DFT results

According to rVV10, ZrWS3Se (P3m1) (remark: without LO-TO splitting) has a top optical phonon of 357 cm⁻¹. According to r²SCAN, B<sub>3</sub>N<sub>2</sub>Sb (P3m1) (remark: without LO-TO splitting) has a top optical phonon of 1056 cm⁻¹. At the MACE-MPA-0 (machine-learned potential) level, InGa<sub>6</sub>P<sub>7</sub> (R3m) (biaxially strained by -1% in the (0001) plane) (remark: without LO-TO splitting) shows a top optical phonon of 368 cm⁻¹. At the r²SCAN level, TaAu (P4/nmm) (remark: without LO-TO splitting) shows a top optical phonon of 183 cm⁻¹.